[LDA] HfSSe2TaTe (C2/m) (remark: doubtful: it includes the strain energy of another functional's geometry): energy of mixing from HfTaS2Se2 and HfTaTe2Se2 in the P2/m structure = 6.978 meV/atom